Computed values

Crystal & Space group & System & Theory & Remark & Result \\
\hline
ferroelectric LiTaO3 & - & nickel replacing lithium (Ni_Li) & DD-RSH-CAM & less sure for a partly filled d or f shell; this method missed its lab check & triple donor level (3+/2+) above Ev 1.01 eV; triple donor level (3+/2+) below Ec 5.54 eV; double donor level (2+/1+) above Ev 1.61 eV; double donor level (2+/1+) below Ec 4.93 eV \\
SH on Se's site in free-standing monolayer 2H-WSe2 & - & - & dielectric-dependent range-separated hybrid r2SCAN & a charge is only barely stable; such values missed their lab check & acceptor level (0/1-) above Ev 2.46 eV; acceptor level (0/1-) below Ec 0.12 eV; absolute (0/-1) transition level (vacuum level = 0) -3.31 eV \\
cubic Sc2O3 & Ia-3 & K on Sc's site, on the 8a site with 6 O neighbours at a mean 2.12 Å & DD-RSH-CAM & a charge may not be stable; the host's gap may be too wide & double acceptor level (1-/2-) above Ev 2.18 eV; double acceptor level (1-/2-) below Ec 5.10 eV \\
beta-Ga2O3 & C2/m & S on O's site next to interstitial H, on the O site with 3 Ga neighbours at a mean 1.91 Å, net spin 1 μB at charge +2 and 0 μB at charge +1 & DD-r2SCAN & one charge is never the lowest (negative U); the pair isn't bound at some charges & double donor level (2+/1+) above Ev 1.42 eV; double donor level (2+/1+) below Ec 4.12 eV \\
Ge & - & fluorine–indium complex (F_i–In_Ge), most favourable atomic arrangement for each defect charge & r2SCAN meta-GGA & the pair may not be bound & transition level (0/2-) above Ev 0.36 eV; pressure coefficient of ε(0/-2) − EV -20 meV/GPa; rate of change with pressure of EC − ET for the (0/-2) level 67 meV/GPa \\
gallium aluminum nitride (GaAl7N8) & #8 & Bi replacing Al, alloy with ordered site occupancy, 4b crystallographic site with 4 adjacent nitrogen atoms, 1.89 Å away on average & HSE06 hybrid DFT & spin-orbit coupling matters here, and is left out; the host's gap may be too narrow & double donor level (2+/1+) above Ev 1.88 eV; double donor level (2+/1+) below Ec 3.35 eV; donor level (1+/0) above Ev 2.57 eV; donor level (1+/0) below Ec 2.66 eV \\
MgAl2O4 spinel & - & gadolinium replacing magnesium (Gd_Mg) & DD-RSH-CAM & a lower state may be missing; the host's gap may be too wide; the carriers may be the host's own; this method missed its lab check; 4f levels left out & transition level (1+/1-) above Ev 8.75 eV; transition level (1+/1-) below Ec 0.49 eV \\
BiSbTe3 & #10 & zinc replacing bismuth (Zn_Bi), alloy with ordered site occupancies & HSE06 + a hydrogenic model with r2SCAN's band mass & an unsure finite-size correction; spin-orbit coupling matters here, and is left out; this method missed its lab check & acceptor level (0/1-) above Ev 0.00 eV; acceptor level (0/1-) below Ec 0.63 eV \\
single interstitial Co atom in a-Ge2As3Se5 & - & cell average, taking the minimum-energy configuration from each cell & r2SCAN+rVV10 on r2SCAN geometries & not checked against measurements; a learned potential made the glass; the guest binds to a flaw of the glass in some cells; charge or spin leaves the guest in some cells; inside a band & triple donor level (3+/2+) above Ev -0.52 eV \\
substitutional Co on the Mo site next to Te vacancy in freestanding 2H-MoTe2 monolayer & - & - & r2SCAN+rVV10 + spin-orbit coupling & such values missed their lab check & double donor level (2+/1+) above Ev -0.57 eV; double donor level (2+/1+) below Ec 1.61 eV; absolute (+2/+1) transition level (vacuum level = 0) -5.52 eV; donor level (1+/0) above Ev -0.16 eV; donor level (1+/0) below Ec 1.20 eV; absolute (+1/0) transition level (vacuum level = 0) -5.10 eV \\
zircon-type HfSiO4 & - & vacancy–aluminum complex (Vac_O–Al_Si), most favourable atomic arrangement for each defect charge & r2SCAN meta-GGA & the pair may not be bound; not checked against measurements & acceptor level (0/1-) above Ev 3.36 eV; pressure coefficient of ε(0/-1) − EV -4 meV/GPa; rate of change with pressure of EC − ET for the (0/-1) level 29 meV/GPa \\
orthorhombic Sb2Se3 & Pnma & Mg on Sb's site, on the 4c site with 6 Se neighbours at a mean 2.95 Å & r2SCAN+rVV10 with HSE06 band edges & this method missed its lab check & transition level (1+/1-) above Ev 0.32 eV; transition level (1+/1-) below Ec 1.09 eV \\
galena (PbS) & #225 & tin replacing sulfur (Sn_S) & HSE06 hybrid DFT & spin-orbit coupling matters here, and is left out; a lower state may be missing; this method missed its lab check & transition level (4+/2-) above Ev 0.39 eV; transition level (4+/2-) below Ec 0.42 eV \\
rutile MgF2 & - & manganese replacing magnesium (Mn_Mg) & DD-RSH-CAM & less sure for a partly filled d or f shell; a charge may not be stable; the host's gap may be too wide; this method missed its lab check & double donor level (2+/1+) above Ev 3.26 eV; double donor level (2+/1+) below Ec 10.95 eV \\
α-Al2O3 & - & lanthanum–germanium complex (La_Al–Ge_Al), most favourable atomic arrangement for each defect charge & r2SCAN meta-GGA & one charge would lose its carrier to a band; not checked against measurements & double donor level (2+/1+) above Ev -0.05 eV; pressure coefficient of ε(+2/+1) − EV -3 meV/GPa; rate of change with pressure of EC − ET for the (+2/+1) level 52 meV/GPa \\
InAl3P4 & #215 & palladium in an interstitial position (Pd_i), alloy with ordered site occupancies & DD-RSH-CAM & a lower state may be missing; less sure for a partly filled d or f shell; this method missed its lab check & donor level (1+/0) above Ev 0.25 eV; donor level (1+/0) below Ec 2.30 eV \\
an extra Ru atom in hydrogenated amorphous silicon carbonitride (SiCN:H) with 21% H & - & mean over cells' lowest sites & r2SCAN meta-GGA & not checked against measurements; the glass is a bond-switching model; the guest binds to a flaw of the glass in some cells; charge or spin leaves the guest in some cells; an electronic state is unsure & acceptor level (0/1-) above Ev 1.65 eV \\
NO-for-S substitution in a free-standing octahedral (1T) HfS2 monolayer & - & - & dielectric-dependent range-separated hybrid r2SCAN & such values missed their lab check & acceptor level (0/1-) above Ev 1.03 eV; acceptor level (0/1-) below Ec 2.02 eV; absolute (0/-1) transition level (vacuum level = 0) -6.46 eV \\
α-quartz GeO2 & #152 & boron replacing germanium (B_Ge), net magnetization 2 μB (q = +1), 1 μB (q = 0), metastable geometry for q = 0 & r2SCAN meta-GGA & the same atoms are lower as another defect; this method missed its lab check & donor level (1+/0) above Ev 0.02 eV; donor level (1+/0) below Ec 4.20 eV \\
4H-SiC & #186 & hydrogen in an interstitial position neighboring vanadium replacing silicon, at the h site of Si, total magnetic moment 2 μ_B for q = 0 and 1 μ_B for q = -1, metastable configuration for q = 0 & DD-r2SCAN & - & acceptor level (0/1-) above Ev 2.14 eV; acceptor level (0/1-) below Ec 1.36 eV \\
interstitial W atom in hydrogenated amorphous silicon containing 10 at.% hydrogen & - & cell average, taking the minimum-energy configuration from each cell & r2SCAN meta-GGA & not checked against measurements; a learned potential made the glass; charge or spin leaves the guest in some cells; an electronic state is unsure & double donor level (2+/1+) above Ev 0.01 eV \\
an extra Mo atom in amorphous La2Si2O7 & - & mean over cells' lowest sites & DD-PBE0 on r2SCAN geometries & not checked against measurements; a learned potential made the glass & transition level (4+/3+) above Ev 4.33 eV; triple donor level (3+/2+) above Ev 4.75 eV; transition level (2+/0) above Ev 5.14 eV \\
α-GeSe & #62 & chromium in an interstitial position (Cr_i) & DD-RSH-CAM & a lower state may be missing; less sure for a partly filled d or f shell; this method missed its lab check & transition level (1+/1-) above Ev 1.16 eV; transition level (1+/1-) below Ec 0.15 eV \\
hexagonal La2O3 & - & aluminum replacing lanthanum (Al_La) & DD-RSH-CAM & r2SCAN misplaces the host's 4f levels; the host's gap may be too wide & acceptor level (0/1-) above Ev 5.51 eV; acceptor level (0/1-) below Ec 0.72 eV \\
HfZrO4 & #7 & hydrogen–aluminum complex (H_i–Al_Zr), net magnetization 1 μB (q = -1), 0 μB (q = -2), metastable geometry for q = -2 & DD-r2SCAN & one charge is never the lowest (negative U); the host itself traps this carrier about as well & double acceptor level (1-/2-) above Ev 5.96 eV; double acceptor level (1-/2-) below Ec 0.37 eV \\
MgZn3Se4 & #215 & carbon in an interstitial position (C_i), alloy with ordered site occupancies & DD-RSH-CAM & a lower state may be missing; this method missed its lab check & double donor level (2+/1+) above Ev 0.78 eV; double donor level (2+/1+) below Ec 2.60 eV; donor level (1+/0) above Ev 1.65 eV; donor level (1+/0) below Ec 1.72 eV; acceptor level (0/1-) above Ev 2.52 eV; acceptor level (0/1-) below Ec 0.85 eV \\
extra germanium atom in CH2-bridged organosilicate glass (SiCOH) with a CH2 bridge fraction of 0.25 & - & cell average, taking the minimum-energy configuration from each cell & DD-PBE0 on r2SCAN geometries & not checked against measurements; the glass is a bond-switching model & double donor level (2+/1+) above Ev 2.85 eV; donor level (1+/0) above Ev 3.39 eV \\
Al7BN8 & Cm & interstitial Ti, an ordered alloy & DD-RSH-CAM & a lower state may be missing; less sure for a partly filled d or f shell; this method missed its lab check & transition level (0/2-) above Ev 4.29 eV; transition level (0/2-) below Ec 1.60 eV \\
Ge4Se3S & #2 & iodine replacing sulfur (I_S), alloy with ordered site occupancies & HSE06 + a hydrogenic model with r2SCAN's band mass & this method missed its lab check & donor level (1+/0) above Ev 1.45 eV; donor level (1+/0) below Ec 0.01 eV \\
bromellite (BeO) & - & fluorine–fluorine complex (F_O–F_O), most favourable atomic arrangement for each defect charge & r2SCAN meta-GGA & the pair may not be bound; not checked against measurements & transition level (2+/0) above Ev 5.99 eV; pressure coefficient of ε(+2/0) − EV 11 meV/GPa; rate of change with pressure of EC − ET for the (+2/0) level 39 meV/GPa \\
HfO2 & P42/nmc & interstitial C & r2SCAN with HSE06 band edges & a lower state may be missing; the host's gap may be too narrow & transition level (2+/2-) above Ev 3.63 eV; transition level (2+/2-) below Ec 2.73 eV \\
GaSb & - & chromium replacing gallium (Cr_Ga), net spin moment: 3 μB for charge 0, 4 μB for charge -1 & r2SCAN meta-GGA & may be a broken-symmetry spin state; this method missed its lab check & acceptor level (0/1-) above Ev 0.29 eV; acceptor level (0/1-) below Ec 0.13 eV \\